crystal; case; method; remark; result
amorphous In-Ga-Zn oxide (In:Ga:Zn = 2:2:1); "O atom (of a hydroxyl; neighbours Zn at 2.10 Å (which has 5 O), In at 2.23 Å (5 O), Ga at 2.30 Å (4 O); H at 0.970 Å; 0.97 Å from the defect) at interstitial H (charge -1; as a hydroxyl; nearest metals Zn at 2.5 Å, Ga at 2.5 Å, In at 2.7 Å, Ga at 2.8 Å and Ga at 2.8 Å)"; HSE06 on r²SCAN geometries; "such values missed their lab check; a learned potential made the glass; metals trap two of the electrons, and in HSE06 such forms are almost never as stable as charge +1"; "quadrupole coupling C_Q of ¹⁷O -5.31 MHz; field-gradient asymmetry η 0.78"
amorphous InGaZnO4 (cooled at 3 K/ps); "O atom (bonded to 1 In, 1 Ga and 2 Zn; 2.87 Å from the defect) at an O vacancy holding one H (charge +1; as H on metal; the missing O was bonded to 2 Ga and 2 Zn; nearest metals Zn at 1.6 Å, Zn at 2.2 Å, Ga at 2.3 Å, Ga at 2.6 Å and Ga at 3.5 Å)"; LAK on r²SCAN geometries; "such values missed their lab check; a learned potential made the glass"; quadrupole coupling C_Q of ¹⁷O -2.80 MHz
amorphous indium gallium zinc oxide with an atomic ratio of In:Ga:Zn = 2:1:1; "O atom (bonded to 4 In; 3.13 Å from the defect) at an O vacancy (charge +2; the missing O was bonded to 2 In and 1 Zn; nearest metals In at 2.2 Å, Zn at 2.4 Å, In at 2.4 Å, In at 3.1 Å and Zn at 3.2 Å)"; r2SCAN; "such values missed their lab check; a learned potential made the glass"; "quadrupole coupling C_Q of ¹⁷O -1.89 MHz; field-gradient asymmetry η 0.78"
amorphous indium gallium zinc oxide with an atomic ratio of In:Ga:Zn = 1:2:1; "O atom (bonded to 2 Ga and 2 Zn; to 2 Ga and 1 Zn without the defect; 3.56 Å from the defect) at an O vacancy holding two H (charge +2; as one H on metal and a hydroxyl; the missing O was bonded to 1 In, 2 Ga and 1 Zn; nearest metals Ga at 1.7 Å, Ga at 2.2 Å, In at 2.4 Å, Zn at 2.5 Å and Zn at 3.6 Å)"; r2SCAN; "such values missed their lab check; a learned potential made the glass"; "quadrupole coupling C_Q of ¹⁷O 4.12 MHz; field-gradient asymmetry η 0.56"
In-Ga-O in the amorphous phase (In:Ga at. ratio 1:5); O atom (bonded to 3 Ga at 1.85 to 1.96 Å) (the lower in coupling of 2 such), defect-free, quenched sample 1; r2SCAN; "such values missed their lab check; a learned potential made the glass"; "quadrupole coupling C_Q of ¹⁷O 4.80 MHz; field-gradient asymmetry η 0.35"
amorphous In-Ga-Zn oxide (In:Ga:Zn = 1:3:6); "O atom (bonded to 2 Ga and 2 Zn; 3.26 Å from the defect) at interstitial H (charge -1; as a hydroxyl; nearest metals Ga at 2.3 Å, Zn at 2.4 Å, Zn at 2.7 Å, Zn at 2.8 Å and In at 3.0 Å)"; HSE06 on r²SCAN geometries; "such values missed their lab check; a learned potential made the glass; metals trap two of the electrons, and in HSE06 such forms are almost never as stable as charge +1"; quadrupole coupling C_Q of ¹⁷O -2.74 MHz